Sr-alloyed rock-salt CaO containing 2 Sr in place of Ca per 16 formula units, one quasi-random cell, stress-free, space group Fmmm, pseudocubic axes a ≤ b ≤ c / r2SCAN+rVV10 (remark: not checked against measurements) / lattice constant a 4.827 Å / lattice constant b 4.827 Å / lattice constant c 4.827 Å / volume per formula unit 28.11 Å³ / largest deviation of a cell angle from 90° 0.1 degrees
SiC (space group P63mc, hexagonal), 6H phase / RPBE / lattice constant a 3.108 Å / lattice constant c 15.252 Å
rutile TiO2 with 2 La for Ti and 2 interstitial Li in 8 formula units, lowest arrangement found, stress-free, space group P1, the ideal rutile cell's axes a ≤ b / LDA (remark: not checked against measurements; the rutile cell is partly reconstructed; another form of the cell is lower in this method) / lattice constant a 5.065 Å / lattice constant b 5.115 Å / lattice constant c 3.153 Å / volume per formula unit 38.84 Å³ / largest deviation of a cell angle from 90° 13.2 degrees
(Sc, Cl) co-doped anatase TiO2 (1 Sc_Ti + 1 Cl_O in 16 f.u.), minimum-energy configuration among those sampled, fully optimized, Pm symmetry, axes as in undistorted anatase, ordered a ≤ b / r2SCAN+rVV10 (remark: not checked against measurements) / lattice constant a 3.785 Å / lattice constant b 3.835 Å / lattice constant c 9.608 Å / volume per formula unit 34.86 Å³ / largest deviation of a cell angle from 90° 0.3 degrees
orthorhombic Pca2_1 ZrO2:Sr (3.12% of cation sites) with compensating vacancies on 1.56% and additional uncompensated vacancies on 3.12% of the O sites, zero stress, one Zr31SrO61 special quasirandom structure (SQS) / LDA (remark: not checked against measurements) / lattice constant a 5.219 Å / lattice constant b 5.018 Å / lattice constant c 5.040 Å
zinc blende ZnO with Li on 8.33% of the cation sites and B on 8.33% of the cation sites, stress-free, one quasi-random Zn40Li4B4O48 cell / PBEsol (remark: not checked against measurements) / lattice constant a 4.460 Å
AlN, layered hexagonal, buckling suppressed by constraint, cation-site dopants Ca (16.7%) and Ti (16.7%), on a wurtzite-phase (0001) template at +3% epitaxial strain, single quasirandom Al32Ca8Ti8N48 supercell / PBEsol (remark: not checked against measurements) / lattice constant a 3.352 Å / lattice constant c 4.396 Å
(Hf, C)-codoped rock-salt AlN with 2.08% of the cations replaced by Hf and 2.08% of the anions by C, zero stress, one Al47HfCN47 special quasirandom structure (SQS) / PBEsol (remark: not checked against measurements) / lattice constant a 4.066 Å